DFT results

We ran r2SCAN+rVV10 on the reaction La(PF3)* + 3 Cl* → La vacancy + LaCl3(PF3)(g) at a top La atom (originally bonded to 8 Cl) on LaCl3(10-10) (1.96 nm² cell) (remark: not checked against measurements) and found that its desorption energy of the etch product is 4.97 eV.
When a single Bi atom adsorbed on Ru(0001) is calculated with r2SCAN+rVV10 (remark: this method missed its lab check on barriers), the hopping diffusion barrier in the easiest direction is 0.122 eV.
When the bound B–vacancy pair, with the vacancy on the N site, in molybdenum mononitride (Pnma) is calculated with r²SCAN (remark: not checked against measurements), the log10 of the vacancies per host atom needed to trap half of the B (100 °C) is -58.6, the log10 of the vacancies per host atom needed to trap half of the B (400 °C) is -32.4 and the log10 of the vacancies per host atom needed to trap half of the B (800 °C) is -20.3.
We ran RPBE//rev-vdW-DF2 on the reaction Co(CO)3(NO)* → Co(CO)2(NO)* + CO* on Si-terminated CoSi2(111) precovered with 8.1 Cl per nm² (1.12 nm² cell) (remark: the surface itself rearranges; the clean surface's value is doubtful) and found that its energy of the transition state less that on the clean surface, both relative to the gas is 0.69 eV.
We ran r2SCAN+rVV10 on the etch step Cl(g) → Cl (on its neighbour Si), with the surface's Ge-Si parted (the first reaction of Cl• near the Ge-Si dimer bond of (*Si)2(*SiCl)GeCl) on (100)-(2×1) Si0.5Ge0.5 with one Cl on each dimer atom (near the site: one Si atom starts bonded to Cl at 2.04, Ge at 2.38, Ge at 2.39, Ge at 2.46 Å, 1.22 nm² cell) (remark: one random arrangement of the alloy; without the halogen atom's spin-orbit coupling) and found that its zero-point correction to the adsorption energy before reaction is 0.01 eV.
We ran PBEsol on HSE06 geometries on substitutional Ta on the Hf site next to substitutional C on the O site (Ta_Hf–C_O) in m-hafnia (charge 0, spin 1/2, on the O site with 4 Hf at a mean 2.20 Å, about C1 symmetry, nucleus: Ta with 6 O at 1.96 to 2.26 Å and 1 C at 2.03 Å, part of the defect, 2.03 Å from the atom with the most spin) (remark: transition-metal guests' couplings missed their lab check; this charge is never the stable one; the isotropic part lacks core polarization) and found that its axial ¹⁸¹Ta hyperfine coupling b (A∥ = a + 2b) is 4.00 MHz.
When Mn occupying Mo sites at the coincidence-lattice interface of tetragonal MoSi2(110) against Ti-terminated TiN(111) (most favorable segregation site, 1 solute per 0.71 nm², supercell with 4:9 surface cells, rotation angle 0.1°, in-plane strains in TiN of 0.9% and 0.6%) is calculated with r²SCAN (remark: an idealized interface, with no sites tried inside the TiN), the shortest Mn-Si distance from the solute is 2.42 Å, the shortest Mn-Ti distance from the solute is 2.51 Å, the shortest Mn-Mo distance from the solute is 3.09 Å, the Bader charge of the Mn solute is 0.00 e, the Hirshfeld magnetic moment of the Mn solute is 1.99 μB and the Voronoi volume of the Mn solute is 13.2 Å³.
We ran r2SCAN molecular dynamics on the recoil ejection of MoH from the surface of initially bare Mo(110), then modified (added H: 7.2 per nm²) (kick along the outward normal to the group MoH as a whole with ligands that it shared with its neighbours, which has 10 Mo-Mo, 1 Mo-H and 2 H-Mo bonds to the surface and whose Mo lies 1.11 Å below the highest atom, 0.84 nm² cell at 0 K, one trajectory after a recoil of 8.089 eV) and found that its gain in potential energy (at 13.99 fs) is 0.99 eV, its gain in potential energy (at 27.19 fs) is 2.08 eV, its gain in potential energy (at 42.59 fs) is 3.24 eV, its gain in potential energy (at 60.13 fs) is 4.48 eV, its gain in potential energy (at 82.13 fs) is 5.75 eV and its gain in potential energy (at 110.73 fs) is 6.75 eV.
We ran PBEsol on r2SCAN geometries on an extra Y atom in amorphous Ru37Ta37N26 (relaxed from the largest voids, mean over sites) (remark: not checked against measurements; a learned potential made the glass) and found that its solution energy (against bulk Y) is -0.78 eV.
When F⁻-induced Ta–O bond scission in the Ta2O5 model cluster TaO(OH)2-OTaO(OH)2 in water (4 additional explicit water molecules, 1 M etchant, pathway in which the metal first binds the incoming group) is calculated with ωB97M-V/SMD//B3LYP-D4 (remark: this method missed its lab check; the metal has fewer neighbors than in many solids, so may react far more easily than its film; the metal may hold too few waters; ωB97M-V's barriers on metals are below measured ones; forms with a further bridge, which can be much lower, were left out), the gas-phase electronic part of the Gibbs energy barrier at 25 °C is 78.3 kJ/mol, the continuum solvation part of the Gibbs energy barrier at 25 °C is -16.7 kJ/mol, the zero-point part of the Gibbs energy barrier at 25 °C is -3.0 kJ/mol, the thermal enthalpy part of the Gibbs energy barrier at 25 °C is -1.2 kJ/mol and the entropic (-TΔS) part of the Gibbs energy barrier at 25 °C is 1.4 kJ/mol.
When Pd on Al's site in ScAl7N8 (Cm) (an ordered alloy, on the 2a site with 4 N neighbours at a mean 1.91 Å) is calculated with DD-RSH-CAM, the highest stable charge is 2 e and the lowest stable charge is -3 e.
When self-trapped holes (a peroxide at charge +2) in amorphous Ga-Zn oxide (Ga:Zn = 1:5) (average for sites at the top of the valence band) is calculated with HSE06 (remark: a learned potential made the glass; not checked against measurements, and a related check on crystals missed), the transition level above valence band (+2/0) is 0.70 eV.